Simulation summary

With rev-vdW-DF2, we obtain for the reaction CH3C(CH3)NCH* → CH3C(CH3)NC* + H* on Ni/Si-terminated NiSi(111) (remark: this method missed its lab check) an activation barrier relative to the adsorbed reactant of 1.22 eV.

Calculations on *SiBr2N(CH3)2 → *N(CH3)2 + *SiBr2 on the Si-terminated (111) facet of C54-TiSi2 with r²SCAN+rVV10//rev-vdW-DF2 (remark: the same calculation in rev-vdW-DF2 missed its lab check) yield an activation barrier relative to the adsorbed reactant of 0.71 eV.

With r²SCAN+rVV10//rev-vdW-DF2, we obtain for CH3CH2O* → CH3CHO* + H* on Mo(110) (remark: the same calculation in rev-vdW-DF2 missed its lab check) an activation barrier relative to the adsorbed reactant of 0.82 eV.

Calculations on the formation of CH3C(O)CHC(CH2)O* and H* from acac* on the Ru(0001) slab (acac: acetylacetonate) with rev-vdW-DF2 (remark: this method missed its lab check) yield an activation barrier relative to the adsorbed reactant of 0.24 eV.

Calculations on the reaction CH2CO* → CH2C* + O* on W(110) with RPBE//rev-vdW-DF2 yield an activation barrier relative to the adsorbed reactant of 0.35 eV and a saddle-point energy with respect to the gaseous reactant of -1.67 eV.

With optB88-vdW//rev-vdW-DF2, we obtain for cyclo[C(CH2CH3)CH2CH2CH2CH2]* → cyclo[C(CH2CH3)CH2CH2CH2CH]* + H* on CsCl-type RuSi(110) with mixed Ru/Si termination (remark: the same calculation in rev-vdW-DF2 missed its lab check) an activation barrier relative to the adsorbed reactant of 0.41 eV.

Calculations on HCO* → CO* + H* on Rh(211) with optB88-vdW//rev-vdW-DF2 (remark: the same calculation in rev-vdW-DF2 missed its lab check) yield an activation barrier relative to the adsorbed reactant of 0.11 eV.

Calculations on the reaction MoOI* → MoO* + I* on Si-terminated tetragonal MoSi2(112) with optB88-vdW//rev-vdW-DF2 (remark: the same calculation in rev-vdW-DF2 missed its lab check) yield an activation barrier relative to the adsorbed reactant of 0.48 eV.

With r²SCAN+rVV10//rev-vdW-DF2, we obtain for CCC(ads) → C2(ads) + C(ads) on Ir(111) (remark: the same calculation in rev-vdW-DF2 missed its lab check) an activation barrier relative to the adsorbed reactant of 1.03 eV.

Calculations on CCC(ads) → C2(ads) + C(ads) on Al-terminated Al3Ti(110) with r²SCAN+rVV10//rev-vdW-DF2 (remark: the same calculation in rev-vdW-DF2 missed its lab check; the surface itself rearranges; the barrier may be too low, as DFT didn't follow the whole path) yield an activation barrier relative to the adsorbed reactant of 2.62 eV.

With optB88-vdW//rev-vdW-DF2, we obtain for the elementary step cyclo[C(CH2CH3)(SiI)CHCHCHCH]* → C5H4Et* + SiI* on the silicon-terminated CoSi2(111) surface (remark: the same calculation in rev-vdW-DF2 missed its lab check) an activation barrier relative to the adsorbed reactant of 0.85 eV.

Calculations on CH2CO* decomposition to CH2* + CO* on an Ni-terminated δ-Ni2Si(100) slab with axes labelled so that b < a < c with RPBE//rev-vdW-DF2 yield an activation barrier relative to the adsorbed reactant of 0.06 eV and a saddle-point energy with respect to the gaseous reactant of -0.61 eV.

With rev-vdW-DF2, we obtain for the bond-breaking step that turns adsorbed SiCl2F into adsorbed SiClF plus chlorine adatom on Co/Si-terminated CoSi(100) (remark: this method missed its lab check; the top lies below the separated reactants or products) an activation barrier relative to the adsorbed reactant of 0.15 eV.

With RPBE//rev-vdW-DF2, we obtain for CCHCHCHC* → CCHCCHC* + H* on Co(0001) an activation barrier relative to the adsorbed reactant of 1.53 eV.